Formula; Case; Method; Remark; Result
fluorinated anatase TiO2(101), with 5.2 terminal F and 5.2 bridging F per nm²; "surface Ti atom (bonded to 2 F and 4 O; 1.7 Å below the surface's top heavy atom; one of 6 alike)"; r2SCAN on r2SCAN+rVV10 geometries; -; initial-state Bader charge of Ti (no core hole) 2.39 e
sandwich of non-crystalline HfO2 between TiN(001) slabs (oxygen content raised by 5.2 atoms per nm²); "Ti atom (bonded to 2 O at 1.95 to 2.00 Å and 4 N at 1.98 to 2.42 Å; 0.6 Å outside the electrode's outer plane) in a stack"; r2SCAN meta-GGA; "one small model of the interface; the stack has a lower, rebuilt form"; ground-state atoms-in-molecules (AIM) charge on Ti 2.09 e